First-principles data

Compound; Case; Method; Remark; Principal ¹³C hyperfine value (smallest in size) [MHz]; Principal ¹³C hyperfine value (middle in size) [MHz]; Principal ¹³C hyperfine value (largest in size) [MHz]; Core-polarization part of the isotropic ¹³C hyperfine coupling [MHz]
cubic diamond (C); Ga on a lattice site (GaC), charge +1, spin 1, about C3v symmetry, nucleus: C with 4 C at 1.52 to 1.55 Å, 2.34 Å from the atom with the most spin, mean of 3 alike; HSE; probably depends on the cell's size; 3.55; 3.56; 10.3; -2.39